| compound | space group | system | theory | VBM depth below vacuum [eV] |
|---|---|---|---|---|
| Mg2TaN3(100) surface | Cmc21 | film thickness 5.1 Å | DFT (PBEsol) | 4.63 |
| CoPt2O6(11-20) surface | P-31m | film thickness 10.2 Å | HSE06 hybrid DFT | 6.87 |